First-principles data

With r2SCAN molecular dynamics, we obtain for a lattice Ga atom given an initial recoil energy in GaP (F4̄3m, #216) (E_PKA = 18.8 eV, single run, coordination 4 P, 144-atom box, 0 K, recoil angle ≈3° to [100] and 53° to a PKA-to-neighbor bond vector, impact parameter b = 1.8 Å for P 4.2 Å ahead) a number of vacant Ga sites left of 1, a number of vacant P sites left of 0.00, a number of atoms left out of place (interstitial, shifted or on another element's site) of 1, a number of atoms that took a like atom's site of 1 and a final distance of the struck atom from its site of 5.3 Å.